compound, symmetry, case, theory, E_vac − E_VBM [eV]
BiSbBr6, C2, "sheet, 2 layers", revPBE+D3(BJ), 6.59
Bi2Sb4Se3Te6, C2/m, "sheet, 2 layers", PBE+D3(BJ), 4.84
rhombohedral Bi2Se3, R-3m, "2D form, 2-layer", HSE06@PBE, 5.78
InGa2SbAs2, P3m1, "(11-20) surface plane, d_slab = 8.6 Å", LDA, 4.92
WRuO4, P-42_1m, "(001) surface plane, d_slab = 17.0 Å", PBE, 5.17
AlInGaPSb2, C2221, "(110) surface, 17.2 Å film", PBE0@PBE, 5.04
skippenite (Bi2Se2Te), -, "2D form, thickness 1 layer", PBE0@PBE, 6.57
In5GaTe6, -, 2D form, PBE, 5.39
SnSSe, C2/m, "2D form, 3-layer", r2SCAN+D3(BJ), 6.46
PbSO3, P21/m, "(010) surface, 10.8 Å film", PBE+rVV10L, 6.12
PbSnSSe, R3m, "(11-20) surface, 6.3 Å film", r2SCAN, 4.29
K3P, P6_3/mmc, "(0001) surface plane, d_slab = 5.1 Å", PBE, 2.08